DFT results

At the a learned potential, quasi-harmonic to first order, on a structure that the potential relaxed and DFT didn't level, S5 Sc2 Zr1 (space group C2/m, #12) shows a Grüneisen parameter γ at 300 K (MLIP) of 0.91 and a MLIP-predicted isochoric thermal pressure coefficient at 300 K of 1.55 MPa/K.
At the r2SCAN level, Ba4 Ga2 H2 Li2 P4 S2 Sr1(100) surface (space group Pc, #7) shows a γ_surf of 0.3 J m-2.
At the r2SCAN level, BaHfS3 (space group P63/mmc) shows a calculated band gap of 0.9 eV.
At the HSE06 level, RaNiO3 (space group R-3m) shows a calculated smallest valence-to-conduction band separation at the same k-point of 1.59 eV.